| formula | case | method | remark | 0 K thermochemical limit for the reaction [eV] |
|---|---|---|---|---|
| gas-phase dissociative ionization e⁻ + Ti(NCO)(OMe)3 → Ti(NCO)(OMe)2⁺ + OCH3 + 2 e⁻ | - | r2SCAN-D4//ωB97X-D3(BJ) | not checked against measurements | 11.06 |
| gas-phase ion-pair formation e⁻ + RhCp(CO) → Rh(CO)⁺ + Cp⁻ + e⁻ | - | B2GP-PLYP-D3(BJ)//ωB97X-D3(BJ) | not checked against measurements; a ground state's spin is unsure | 9.31 |
| gas-phase dissociative ionization e⁻ + BEt3 → BEt2⁺ + C2H5 + 2 e⁻ | - | B2GP-PLYP-D3(BJ)//ωB97X-D3(BJ) | not checked against measurements | 9.99 |
| the gas-phase dissociative ionization e⁻ + SnCl3(OEt) → SnCl2(OEt)⁺ + Cl + 2 e⁻ | - | B2GP-PLYP-D3(BJ)//ωB97X-D3(BJ) | not checked against measurements | 11.71 |
| the gas-phase ion-pair formation e⁻ + Si(NCO)4 → Si(NCO)3⁺ + NCO⁻ + e⁻ | - | r2SCAN-D4//ωB97X-D3(BJ) | not checked against measurements | 9.12 |
| gas-phase dissociative electron attachment e⁻ + NiCpF → NiF⁻ + Cp | - | B2GP-PLYP-D3(BJ)//ωB97X-D3(BJ) | not checked against measurements; a ground state's spin is unsure | 2.24 |
| gas-phase dissociative ionization e⁻ + InCl3(thf) → InCl2(thf)⁺ + Cl + 2 e⁻ | thf: tetrahydrofuran | B2GP-PLYP-D3(BJ)//ωB97X-D3(BJ) | not checked against measurements | 10.66 |
| gas-phase dissociative ionization e⁻ + SiMe3(SH) → SiMe2(SH) + CH3⁺ + 2 e⁻ | - | r2SCAN-D4//ωB97X-D3(BJ) | not checked against measurements | 13.69 |
| dissociative ionization of gaseous SiF3(O2CH) to SiF3⁺ + O2CH + 2e⁻ by electron impact | - | CCSD(T)//ωB97X-D3(BJ) | not checked against measurements | 14.67 |
| dissociative electron capture by gaseous SrF2 to give SrF + F⁻ | - | PBE0-D3(BJ)//ωB97X-D3(BJ) | not checked against measurements | 2.50 |
| the gas-phase dissociative ionization e⁻ + W(CO)5(PH3) → W(CO)4(PH3)⁺ + CO + 2 e⁻ | - | PBE0-D3(BJ)//ωB97X-D3(BJ) | not checked against measurements | 9.81 |
| gas-phase dissociative electron attachment e⁻ + TaCl4(OPh) → TaCl4 + OPh⁻ | - | r2SCAN-D4//ωB97X-D3(BJ) | not checked against measurements | 1.12 |
| gas-phase dissociative electron attachment e⁻ + Si(nBu)F3 → Si(nBu)F2 + F⁻ | - | r2SCAN-D4//ωB97X-D3(BJ) | not checked against measurements | 3.60 |
| reaction NO2(g) + e⁻ → NO⁻(g) + O(g) | - | PBE0-D3(BJ)//ωB97X-D3(BJ) | not checked against measurements | 3.17 |
| the gas-phase dissociative electron attachment e⁻ + Ti(iPr)Cl3 → TiCl3⁻ + iPr | - | r2SCAN-D4//ωB97X-D3(BJ) | not checked against measurements | 0.21 |
| gas-phase dissociative ionization e⁻ + SiMe(OH)3 → Si(OH)3⁺ + CH3 + 2 e⁻ | - | ωB97M-V//ωB97X-D3(BJ) | not checked against measurements | 10.81 |
| Cl⁻ formation from gaseous SiHFCl2 by electron-induced ion-pair dissociation, leaving SiHFCl⁺ | - | CCSD(T)//ωB97X-D3(BJ) | not checked against measurements | 9.36 |
| dissociative electron capture by gaseous ReOF4 to give ReF4 + O⁻ | - | r2SCAN-D4//ωB97X-D3(BJ) | not checked against measurements | 5.12 |
| electron-impact ion-pair formation from gas-phase SnCl3(NH2) producing SnCl3⁻ and NH2⁺ | - | ωB97M-V//ωB97X-D3(BJ) | not checked against measurements | 10.05 |
| the gas-phase dissociative ionization e⁻ + IF6 → IF5 + F⁺ + 2 e⁻ | - | B2GP-PLYP-D3(BJ)//ωB97X-D3(BJ) | not checked against measurements | 18.31 |
| gas-phase EI fragmentation pathway PO2F + e⁻ → POF + O⁺ + 2e⁻ | - | PBE0-D3(BJ)//ωB97X-D3(BJ) | not checked against measurements | 18.50 |
| electron-induced fragmentation of gas-phase ZnI into I⁺, a neutral zinc atom and 2 outgoing electrons | - | ωB97M-V//ωB97X-D3(BJ) | not checked against measurements | 11.30 |
| gas-phase dissociative attachment (e + GeH3(OH) → OH + GeH3⁻) | - | ωB97M-V//ωB97X-D3(BJ) | not checked against measurements | 2.56 |
| reaction GeH2(NH2)(g) + e⁻ → GeH(NH2)⁻(g) + H(g) | - | ωB97M-V//ωB97X-D3(BJ) | not checked against measurements | 1.54 |